At the r²SCAN+rVV10 level, a-Si0.337B0.663:H (17 at.% H, 1.849 g/cm3) (remark: a learned potential made the glass) shows a Cahill–Pohl κ_min at 300 K of 1.4 W m⁻¹ K⁻¹, a Cahill-Pohl minimum thermal conductivity at high temperature of 1.8 W m⁻¹ K⁻¹, a longitudinal sound speed c_L of 7.69 km s⁻¹ and a transverse speed of sound of 4.70 km s⁻¹.

According to r²SCAN+rVV10, amorphous aluminum zinc phosphorus oxide (Al0.6Zn0.27P0.13O1.495) (remark: a learned potential made the glass) has a Cahill–Pohl κ_min at 300 K of 1.2 W m⁻¹ K⁻¹, a Cahill-Pohl minimum thermal conductivity at high temperature of 1.5 W m⁻¹ K⁻¹, a longitudinal sound speed c_L of 6.59 km s⁻¹ and a transverse speed of sound of 3.51 km s⁻¹.

According to r²SCAN+rVV10, a-Se-Sb-Ag-Ge (25 at.% Sb, 7 at.% Ag and 7 at.% Ge, balance Se) (remark: a learned potential made the glass; its conductivities tend to be high) has a Cahill–Pohl κ_min at 300 K of 0.27 W m⁻¹ K⁻¹, a Cahill-Pohl minimum thermal conductivity at high temperature of 0.27 W m⁻¹ K⁻¹, a longitudinal sound speed c_L of 2.31 km s⁻¹ and a transverse speed of sound of 1.18 km s⁻¹.

According to r²SCAN+rVV10, a-SiC1.515N0.515 (2.460 g/cm3) (remark: a learned potential made the glass) has a Cahill–Pohl κ_min at 300 K of 1.5 W m⁻¹ K⁻¹, a Cahill-Pohl minimum thermal conductivity at high temperature of 2.2 W m⁻¹ K⁻¹, a longitudinal sound speed c_L of 9.71 km s⁻¹ and a transverse speed of sound of 5.60 km s⁻¹.